Computed values

With r2SCAN+rVV10, we obtain for the reaction Si2H5* + H* → SiH2* + SiH4(g) (elimination from an adsorbed fragment; the group's SiH3 leaves with the other site's H, and its Si atom bonds to that site) at the two atoms of one dimer (Ge-Si2H5 and Ge-H) on otherwise H-saturated Ge(001)(2×1) (A = 2.56 nm² per surface cell) a d(Si-Ge) of the new bond, product of 2.36 angstrom.
Calculations on the reaction Si(SiH3)4(g) + H* → Si(SiH3)3* + SiH4(g) (exchange with a surface group; the two bonds swap partners) at a surface Ge atom next to Si on H/Si(001)-(2×1) (A = 2.36 nm² per surface cell) with r2SCAN+rVV10 yield a d(Si-Ge) of the new bond, product of 2.40 angstrom.